First-principles data

crystal	case	functional	remark	thermochemical threshold E_th(0 K) [eV]
dissociation of an isolated MoO2 molecule into MoO and O⁻ upon capture of a free electron	-	ωB97M-V//ωB97X-D3(BJ)	not checked against measurements	4.78
electron-induced dipolar dissociation (DD) of an isolated NbF molecule into Nb⁺ and F⁻	-	PBE0-D3(BJ)//ωB97X-D3(BJ)	not checked against measurements; an atom's spin-orbit lowering may be too small	9.35
the gas-phase ion-pair formation e⁻ + CFI → CI⁺ + F⁻ + e⁻	-	r2SCAN-D4//ωB97X-D3(BJ)	not checked against measurements	10.39
gas-phase dissociative ionization e⁻ + Zr(MeCp) → Zr⁺ + MeCp + 2 e⁻	-	B2GP-PLYP-D3(BJ)//ωB97X-D3(BJ)	not checked against measurements; a ground state's spin is unsure; an electronic state is unsure; an atom's spin-orbit lowering may be too small	10.42
the gas-phase dissociative electron attachment e⁻ + ZnCl(Me-amd) → Zn(Me-amd)⁻ (rearranged) + Cl	Me-amd: N,N'-dimethylacetamidinato	B2GP-PLYP-D3(BJ)//ωB97X-D3(BJ)	not checked against measurements	3.29
gas-phase dissociative ionization e⁻ + Hguan → guan⁺ (rearranged) + H + 2 e⁻	parent molecule: N,N'-diisopropyl-N'',N''-dimethylguanidine, guan: the neutral radical of the N,N'-diisopropyl-2-dimethylamidoguanidinato ligand	B2GP-PLYP-D3(BJ)//ωB97X-D3(BJ)	this method's mean absolute error is over its lab check's limit	9.42
gas-phase dissociative electron attachment e⁻ + Ga(NEt2)2 → Ga(NEt2) + NEt2⁻	-	PBE0-D3(BJ)//ωB97X-D3(BJ)	not checked against measurements	0.40
dipolar dissociation (DD) channel e⁻ + HfHCl2 → H⁻ + [HfCl2]⁺ + e⁻ (gas phase)	-	CCSD(T)//ωB97X-D3(BJ)	not checked against measurements	9.86
the gas-phase dissociative electron attachment e⁻ + SbI → Sb⁻ + I	-	ωB97M-V//ωB97X-D3(BJ)	not checked against measurements	0.94
gas-phase dissociative electron attachment e⁻ + V(NMe2)3 → V(NMe2)2 + NMe2⁻	-	B2GP-PLYP-D3(BJ)//ωB97X-D3(BJ)	not checked against measurements	2.73
dissociation of an isolated WO2H2 molecule into WO2H and H⁻ upon capture of a free electron	-	CCSD(T)//ωB97X-D3(BJ)	not checked against measurements; some of this molecule's thresholds have a large triples correction	2.73
gas-phase dissociative electron attachment e⁻ + AsCl2(OtBu) → AsCl(OtBu)⁻ + Cl	-	B2GP-PLYP-D3(BJ)//ωB97X-D3(BJ)	not checked against measurements	1.97
gas-phase ion-pair formation e⁻ + FeCpCl(CO) → FeCp(CO)⁺ + Cl⁻ + e⁻	-	PBE0-D3(BJ)//ωB97X-D3(BJ)	not checked against measurements; a ground state's spin is unsure	6.80
the gas-phase dissociative electron attachment e⁻ + SnS2 → SnS + S⁻	-	r2SCAN-D4//ωB97X-D3(BJ)	not checked against measurements	0.38
gas-phase dissociative ionization e⁻ + HfMe(NMe2) → Hf(NMe2) + CH3⁺ + 2 e⁻	-	B2GP-PLYP-D3(BJ)//ωB97X-D3(BJ)	not checked against measurements; the spin-orbit correction may lower a closed shell slightly too much	12.79
gas-phase dissociative ionization e⁻ + 1-C4H8 → CH2CHCH2CH2⁺ (rearranged) + H + 2 e⁻	parent molecule: 1-butene	CCSD(T)//ωB97X-D3(BJ)	-	11.02